DFT results

Within r²SCAN+U, RbNiCrF6 (space group #149) is found to have a conduction-band effective mass of 18.00 m_0.
LaMg2PtIn (space group #107) was studied in r2SCAN, where its C11 equals 81.3 GPa, its C12 equals 61.2 GPa, its C13 equals 47.6 GPa, its C33 equals 101 GPa, its C44 equals 32.5 GPa and its C66 equals 30.6 GPa.